{"formula": "InTe", "sg": "#160", "xc": "PBE+D3(BJ)", "density ρ [g/cm^3]": 5.708, "mean nearest-neighbor separation [Å]": 2.829, "lattice parameter along the a axis [Å]": 4.332, "c [Å]": 26.04, "average nearest-neighbor distance at the 3-coordinate Te site [Å]": 2.863, "lab value": "InTe (tetragonal, I4/mcm): density = 6.29 g/cm³"}
{"formula": "Li2Hf2O5", "sg": "P4/mmm", "xc": "PBE", "density ρ [g/cm^3]": 6.107, "mean nearest-neighbor separation [Å]": 2.150, "lattice parameter along the a axis [Å]": 3.947, "c [Å]": 7.871, "average Li-site bond length (first coordination sphere) [Å]": 2.983}
{"formula": "Pb2CuN2", "sg": "#139", "xc": "PBEsol", "density ρ [g/cm^3]": 10.18, "mean nearest-neighbor separation [Å]": 2.043, "lattice parameter along the a axis [Å]": 3.721, "c [Å]": 11.92, "average nearest-neighbor distance at the 2-coordinate Cu site [Å]": 1.824}
{"formula": "NbMoS4", "sg": "#6", "xc": "PBE+D3(BJ)", "density ρ [g/cm^3]": 4.987, "mean nearest-neighbor separation [Å]": 2.416, "lattice parameter along the a axis [Å]": 5.608, "lattice constant b [Å]": 3.232, "c [Å]": 6.121, "lattice angle β of the conventional cell [°]": 107.9}